{"formula": "non-crystalline In–Ga–Zn oxide with [In]:[Ga]:[Zn] = 3:1:1", "case": "O atom (neighbours In at 2.05 Å (which has 5 O), In at 2.06 Å (5 O), In at 2.28 Å (6 O)), defect-free, quenched sample 5, 1 eV broadening, energy scale calibrated to ZnO's measured peak", "xc": "LAK with a full core hole on r²SCAN geometries", "remark": "such values missed their lab check; a learned potential made the glass", "oxygen K-edge XAS onset (0.25 Mb cross-section threshold) [eV]": 531.06, "absorption-weighted mean photon energy ⟨E⟩ at the O K edge from 528 to 548 eV [eV]": 538.41, "location of the 1st of 3 maxima in the O K-edge absorption cross-section [eV]": 533.2, "O K-edge NEXAFS peak energy (2nd peak out of 3) [eV]": 537.8, "O K-edge absorption peak energy (3rd of 3 peaks) [eV]": 547.0}
{"formula": "amorphous Ga2O3 (a-Ga2O3)", "case": "O atom (of a hydroxyl; neighbours Ga at 1.87 Å (which has 4 O), Ga at 1.98 Å (5 O); H at 0.983 Å; 0.98 Å from the defect) at interstitial H (charge +1; as a hydroxyl; nearest metals Ga at 2.4 Å, Ga at 2.5 Å, Ga at 2.8 Å, Ga at 3.0 Å and Ga at 3.1 Å), 1 eV broadening, energy scale calibrated to ZnO's measured peak", "xc": "r²SCAN with a full core hole", "remark": "such values missed their lab check; a learned potential made the glass; includes a lasting rearrangement of the glass", "oxygen K-edge XAS onset (0.25 Mb cross-section threshold) [eV]": 533.82, "absorption-weighted mean photon energy ⟨E⟩ at the O K edge from 528 to 548 eV [eV]": 539.85, "location of the 1st of 3 maxima in the O K-edge absorption cross-section [eV]": 538.3, "O K-edge NEXAFS peak energy (2nd peak out of 3) [eV]": 540.5, "O K-edge absorption peak energy (3rd of 3 peaks) [eV]": 544.3}
{"formula": "amorphous In-Ga-Zn oxide (In:Ga:Zn = 2:2:1)", "case": "O atom (neighbours Ga at 1.85 Å (which has 4 O), Ga at 1.96 Å (5 O), In at 2.09 Å (6 O)), defect-free, quenched sample 6, 1 eV broadening, energy scale calibrated to ZnO's measured peak", "xc": "r²SCAN with a full core hole", "remark": "such values missed their lab check; a learned potential made the glass", "oxygen K-edge XAS onset (0.25 Mb cross-section threshold) [eV]": 532.41, "absorption-weighted mean photon energy ⟨E⟩ at the O K edge from 528 to 548 eV [eV]": 538.83, "location of the 1st of 4 maxima in the O K-edge absorption cross-section [eV]": 534.0, "O K-edge NEXAFS peak energy (2nd peak out of 4) [eV]": 538.5, "O K-edge absorption peak energy (3rd of 4 peaks) [eV]": 540.6, "O K-edge XAS peak position (4th of 4 peaks) [eV]": 544.3}
{"formula": "amorphous oxide of In and Ga in the atomic ratio 2:1", "case": "O atom (neighbours Ga at 2.02 Å (which has 5 O), Ga at 2.02 Å (5 O), In at 2.11 Å (5 O), In at 2.36 Å (6 O); 3.03 Å from the defect) at an O vacancy (charge 0; the missing O was bonded to 2 In and 2 Ga; nearest metals In at 1.8 Å, Ga at 1.8 Å, In at 2.1 Å, Ga at 2.3 Å and Ga at 3.7 Å), 1 eV broadening, energy scale calibrated to ZnO's measured peak", "xc": "LAK with a full core hole on r²SCAN geometries", "remark": "such values missed their lab check; a learned potential made the glass", "oxygen K-edge XAS onset (0.25 Mb cross-section threshold) [eV]": 531.67, "absorption-weighted mean photon energy ⟨E⟩ at the O K edge from 528 to 548 eV [eV]": 538.59, "location of the 1st of 3 maxima in the O K-edge absorption cross-section [eV]": 533.4, "O K-edge NEXAFS peak energy (2nd peak out of 3) [eV]": 537.8, "O K-edge absorption peak energy (3rd of 3 peaks) [eV]": 540.2}
{"formula": "non-crystalline In–Ga–Zn oxide with [In]:[Ga]:[Zn] = 3:2:1", "case": "O atom (neighbours Ga at 1.89 Å (which has 4 O), In at 2.22 Å (6 O), Zn at 2.25 Å (5 O), In at 2.46 Å (6 O), In at 2.54 Å (4 O); 3.01 Å from the defect) at an O vacancy (charge 0; the missing O was bonded to 1 In, 1 Ga and 1 Zn; nearest metals In at 1.8 Å, Ga at 2.5 Å, Zn at 2.6 Å, Zn at 2.7 Å and In at 3.3 Å), 1 eV broadening, energy scale calibrated to ZnO's measured peak", "xc": "r²SCAN with half a core hole", "remark": "such values missed their lab check; a learned potential made the glass; it may ionize in a larger cell", "oxygen K-edge XAS onset (0.25 Mb cross-section threshold) [eV]": 530.97, "absorption-weighted mean photon energy ⟨E⟩ at the O K edge from 528 to 548 eV [eV]": 538.27, "location of the 1st of 3 maxima in the O K-edge absorption cross-section [eV]": 533.1, "O K-edge NEXAFS peak energy (2nd peak out of 3) [eV]": 537.4, "O K-edge absorption peak energy (3rd of 3 peaks) [eV]": 540.9}
{"formula": "amorphous oxide of In and Ga in the atomic ratio 1:2", "case": "O atom (neighbours Ga at 1.77 Å (which has 4 O), In at 2.13 Å (4 O), In at 2.14 Å (6 O); 2.95 Å from the defect) at an O vacancy (charge 0; the missing O was bonded to 3 Ga; nearest metals Ga at 1.5 Å, In at 2.2 Å, Ga at 2.8 Å, Ga at 2.9 Å and Ga at 3.4 Å), 1 eV broadening, energy scale calibrated to ZnO's measured peak", "xc": "r²SCAN with a full core hole", "remark": "such values missed their lab check; a learned potential made the glass", "oxygen K-edge XAS onset (0.25 Mb cross-section threshold) [eV]": 531.94, "absorption-weighted mean photon energy ⟨E⟩ at the O K edge from 528 to 548 eV [eV]": 538.70, "location of the 1st of 2 maxima in the O K-edge absorption cross-section [eV]": 533.8, "O K-edge NEXAFS peak energy (2nd peak out of 2) [eV]": 537.9}
{"formula": "amorphous InGaZnO4 of low density (4.75 g/cm³)", "case": "O atom (neighbours Ga at 1.85 Å (which has 5 O), Ga at 1.85 Å (4 O), Zn at 2.08 Å (4 O)), defect-free, quenched sample 6, 1 eV broadening, energy scale calibrated to ZnO's measured peak", "xc": "r²SCAN with half a core hole", "remark": "such values missed their lab check; a learned potential made the glass", "oxygen K-edge XAS onset (0.25 Mb cross-section threshold) [eV]": 532.50, "absorption-weighted mean photon energy ⟨E⟩ at the O K edge from 528 to 548 eV [eV]": 539.16, "location of the 1st of 3 maxima in the O K-edge absorption cross-section [eV]": 535.2, "O K-edge NEXAFS peak energy (2nd peak out of 3) [eV]": 539.2, "O K-edge absorption peak energy (3rd of 3 peaks) [eV]": 545.6}
{"formula": "amorphous In-Ga oxide (In:Ga = 1:5)", "case": "O atom (neighbours Ga at 1.93 Å (which has 4 O), Ga at 1.96 Å (4 O), Ga at 2.00 Å (5 O); 1.98 Å from the defect) at an O vacancy (charge +2; the missing O was bonded to 3 Ga; nearest metals Ga at 1.8 Å, Ga at 2.0 Å, Ga at 2.3 Å, Ga at 2.5 Å and Ga at 3.2 Å), 1 eV broadening, energy scale calibrated to ZnO's measured peak", "xc": "r²SCAN with half a core hole", "remark": "such values missed their lab check; a learned potential made the glass; includes a lasting rearrangement of the glass", "oxygen K-edge XAS onset (0.25 Mb cross-section threshold) [eV]": 532.56, "absorption-weighted mean photon energy ⟨E⟩ at the O K edge from 528 to 548 eV [eV]": 538.76, "O K-edge absorption peak energy (single peak) [eV]": 534.4}
{"formula": "amorphous oxide of Ga and Zn in the atomic ratio 1:1", "case": "O atom (neighbours Zn at 1.95 Å (which has 4 O), Ga at 1.97 Å (4 O), Zn at 2.00 Å (4 O), Ga at 2.01 Å (4 O); 2.06 Å from the defect) at an O vacancy (charge +2; the missing O was bonded to 1 Ga and 2 Zn; nearest metals Ga at 1.8 Å, Zn at 2.1 Å, Zn at 2.2 Å, Ga at 3.2 Å and Zn at 3.5 Å), 1 eV broadening, energy scale calibrated to ZnO's measured peak", "xc": "r²SCAN with half a core hole", "remark": "such values missed their lab check; a learned potential made the glass", "oxygen K-edge XAS onset (0.25 Mb cross-section threshold) [eV]": 533.11, "absorption-weighted mean photon energy ⟨E⟩ at the O K edge from 528 to 548 eV [eV]": 538.79, "location of the 1st of 2 maxima in the O K-edge absorption cross-section [eV]": 534.8, "O K-edge NEXAFS peak energy (2nd peak out of 2) [eV]": 536.9}
{"formula": "amorphous oxide of Ga and Zn in the atomic ratio 5:1", "case": "O atom (neighbours Ga at 1.91 Å (which has 4 O), Ga at 1.92 Å (4 O), Ga at 1.95 Å (5 O); 1.63 Å from the defect) at an O vacancy (charge +2; the missing O was bonded to 2 Ga and 1 Zn; nearest metals Ga at 1.8 Å, Zn at 2.4 Å, Ga at 2.5 Å, Ga at 3.2 Å and Ga at 3.5 Å), 1 eV broadening, energy scale calibrated to ZnO's measured peak", "xc": "r²SCAN with half a core hole", "remark": "such values missed their lab check; a learned potential made the glass", "oxygen K-edge XAS onset (0.25 Mb cross-section threshold) [eV]": 532.49, "absorption-weighted mean photon energy ⟨E⟩ at the O K edge from 528 to 548 eV [eV]": 539.08, "location of the 1st of 3 maxima in the O K-edge absorption cross-section [eV]": 534.5, "O K-edge NEXAFS peak energy (2nd peak out of 3) [eV]": 537.3, "O K-edge absorption peak energy (3rd of 3 peaks) [eV]": 540.0}
{"formula": "amorphous In-Ga-Zn oxide (In:Ga:Zn = 2:1:3)", "case": "O atom (neighbours Ga at 1.95 Å (which has 5 O), Zn at 2.11 Å (3 O), In at 2.34 Å (5 O), In at 2.36 Å (6 O), In at 2.46 Å (5 O); 2.1 Å from the defect) at an O vacancy (charge 0; the missing O was bonded to 2 In and 1 Zn; nearest metals Zn at 1.3 Å, In at 2.1 Å, In at 2.2 Å, Ga at 2.9 Å and Ga at 3.0 Å), 1 eV broadening, energy scale calibrated to ZnO's measured peak", "xc": "r²SCAN with half a core hole", "remark": "such values missed their lab check; a learned potential made the glass", "oxygen K-edge XAS onset (0.25 Mb cross-section threshold) [eV]": 531.24, "absorption-weighted mean photon energy ⟨E⟩ at the O K edge from 528 to 548 eV [eV]": 538.57, "location of the 1st of 4 maxima in the O K-edge absorption cross-section [eV]": 532.8, "O K-edge NEXAFS peak energy (2nd peak out of 4) [eV]": 534.6, "O K-edge absorption peak energy (3rd of 4 peaks) [eV]": 537.8, "O K-edge XAS peak position (4th of 4 peaks) [eV]": 545.7}
{"formula": "non-crystalline In–Ga–Zn oxide with [In]:[Ga]:[Zn] = 2:3:1", "case": "O atom (neighbours Ga at 1.86 Å (which has 4 O), In at 2.13 Å (5 O), In at 2.14 Å (6 O); 3.25 Å from the defect) at an O vacancy (charge +2; the missing O was bonded to 2 In and 1 Ga; nearest metals In at 2.1 Å, In at 2.4 Å, Ga at 2.8 Å, Ga at 3.1 Å and Zn at 3.3 Å), 1 eV broadening, energy scale calibrated to ZnO's measured peak", "xc": "LAK with a full core hole on r²SCAN geometries", "remark": "such values missed their lab check; a learned potential made the glass; includes a lasting rearrangement of the glass", "oxygen K-edge XAS onset (0.25 Mb cross-section threshold) [eV]": 531.69, "absorption-weighted mean photon energy ⟨E⟩ at the O K edge from 528 to 548 eV [eV]": 538.53, "location of the 1st of 3 maxima in the O K-edge absorption cross-section [eV]": 533.2, "O K-edge NEXAFS peak energy (2nd peak out of 3) [eV]": 537.1, "O K-edge absorption peak energy (3rd of 3 peaks) [eV]": 544.3}
{"formula": "non-crystalline In–Ga–Zn oxide with [In]:[Ga]:[Zn] = 1:3:2", "case": "O atom (neighbours Zn at 1.87 Å (which has 4 O), Zn at 1.97 Å (4 O), In at 2.03 Å (5 O); 3.18 Å from the defect) at an O vacancy (charge +2; the missing O was bonded to 2 In and 2 Zn; nearest metals In at 2.0 Å, In at 2.2 Å, Zn at 2.7 Å, Zn at 3.2 Å and Zn at 3.7 Å), 1 eV broadening, energy scale calibrated to ZnO's measured peak", "xc": "LAK with a full core hole on r²SCAN geometries", "remark": "such values missed their lab check; a learned potential made the glass", "oxygen K-edge XAS onset (0.25 Mb cross-section threshold) [eV]": 531.05, "absorption-weighted mean photon energy ⟨E⟩ at the O K edge from 528 to 548 eV [eV]": 538.42, "location of the 1st of 4 maxima in the O K-edge absorption cross-section [eV]": 533.8, "O K-edge NEXAFS peak energy (2nd peak out of 4) [eV]": 538.1, "O K-edge absorption peak energy (3rd of 4 peaks) [eV]": 542.0, "O K-edge XAS peak position (4th of 4 peaks) [eV]": 544.0}
{"formula": "amorphous In-Ga-Zn oxide (In:Ga:Zn = 4:1:1)", "case": "O atom (of a hydroxyl; neighbours In at 2.11 Å (which has 6 O), In at 2.29 Å (6 O), In at 2.38 Å (6 O); H at 0.980 Å; 0.98 Å from the defect) at interstitial H (charge +1; as a hydroxyl; nearest metals In at 2.4 Å, In at 2.6 Å, In at 2.7 Å, Ga at 2.8 Å and Ga at 2.8 Å), 1 eV broadening, energy scale calibrated to ZnO's measured peak", "xc": "r²SCAN with half a core hole", "remark": "such values missed their lab check; a learned potential made the glass; includes a lasting rearrangement of the glass", "oxygen K-edge XAS onset (0.25 Mb cross-section threshold) [eV]": 533.20, "absorption-weighted mean photon energy ⟨E⟩ at the O K edge from 528 to 548 eV [eV]": 540.09, "location of the 1st of 2 maxima in the O K-edge absorption cross-section [eV]": 534.8, "O K-edge NEXAFS peak energy (2nd peak out of 2) [eV]": 540.8}
{"formula": "non-crystalline In–Ga–Zn oxide with [In]:[Ga]:[Zn] = 1:1:2", "case": "O atom (neighbours Ga at 1.85 Å (which has 4 O), Ga at 1.87 Å (4 O), Zn at 1.90 Å (4 O)), defect-free, quenched sample 7, 1 eV broadening, energy scale calibrated to ZnO's measured peak", "xc": "LAK with a full core hole on r²SCAN geometries", "remark": "such values missed their lab check; a learned potential made the glass", "oxygen K-edge XAS onset (0.25 Mb cross-section threshold) [eV]": 532.45, "absorption-weighted mean photon energy ⟨E⟩ at the O K edge from 528 to 548 eV [eV]": 538.51, "location of the 1st of 3 maxima in the O K-edge absorption cross-section [eV]": 535.5, "O K-edge NEXAFS peak energy (2nd peak out of 3) [eV]": 542.2, "O K-edge absorption peak energy (3rd of 3 peaks) [eV]": 545.8}
{"formula": "amorphous Ga-Zn oxide (Ga:Zn = 1:2)", "case": "mean spectrum of 8 random O atoms, defect-free, quenched sample 1, 1 eV broadening, energy scale calibrated to ZnO's measured peak", "xc": "LAK with a full core hole on r²SCAN geometries", "remark": "such values missed their lab check; a learned potential made the glass", "oxygen K-edge XAS onset (0.25 Mb cross-section threshold) [eV]": 532.38, "absorption-weighted mean photon energy ⟨E⟩ at the O K edge from 528 to 548 eV [eV]": 538.62, "O K-edge absorption peak energy (single peak) [eV]": 535.0}